Calculated properties

MoMn3Cu2C (Fd-3m) by PBE -> magnetic moment 0.9 μB per atom
B1 scandium monoselenide, +2.4% axial strain in the [111] direction by PBEsol -> density of states within about 0.2 eV of the Fermi level 0.589 states/eV per atom, mean Fermi velocity 6.599 10⁵ m/s, energy relative to the unstrained cell 2.419 meV/atom, uniaxial stress, positive in tension 1.616 GPa
manganese dichloride (C2/m, No. 12), -1% axial strain in the [100] direction by rev-vdW-DF2 -> magnetic moment 0.0 μB per atom
Bi5SbSe6 (P3m1), +6.75% shear strain between [1-100] and [0001] by HSE06 -> calculated smallest direct gap 0.197 eV
W3MoO12 (I4mm, No. 107), pressure: 12 GPa by PBEsol -> change in volume -5.702 %
TeMoO6 (P4mm, No. 99) by r²SCAN (remark: without LO-TO splitting) -> highest zone-center phonon 989 cm⁻¹
In2GaAlO6 (R3, No. 146), under biaxial strain of -0.8% in the (0001) plane by PBE -> volume 11 Å³ per atom
RuCo4Si10 (C2/m), +1.5% uniaxial strain along [010], other dimensions held by PBE -> mean distance to the nearest neighbour 2.313 Å, shortest distance from Co to its first shell of neighbours 2.281 Å, longest distance from Co to its first shell of neighbours 2.406 Å
Sb2RuFeO6 (R3, No. 146) by PET-OMat-S (machine-learned potential) (remark: without LO-TO splitting) -> highest zone-center phonon 621 cm⁻¹
Mg2Zn3O5 (R3m, No. 160) by MACE-MPA-0 (machine-learned potential) -> bulk modulus 124 GPa
InAlGaN3 (Cm) by PBEsol+D3 (remark: doubtful) -> hole mass (harmonic mean over directions) 0.432 m_e
hcp Ag (P63/mmc), +1% uniaxial strain along [0001] by LDA -> lowest optical phonon at the zone centre (negative if imaginary) 71.05 cm⁻¹
PbCdS2 (P3m1, No. 156) by WC -> calculated smallest direct gap 1.828 eV
iron triantimonide skutterudite, -0.8% axial strain in the [111] direction by PBE -> calculated band gap 0.0 eV; vs expt.: FeSb3 (skutterudite, Im-3): band gap 0.02 eV (approximate, from transport; annealed multilayer film, electrical transport)
cristobalite-type BPO4 (I-4), -0.8% biaxial strain in the (001) plane by HSE06@PBE -> calculated smallest direct gap 9.701 eV
lead sulphide, 2D slab, at the lattice parameters of PbSe by PET-MAD-S 1.6 (machine-learned potential) -> lowest optical phonon at the zone centre (negative if imaginary) -64.53 cm⁻¹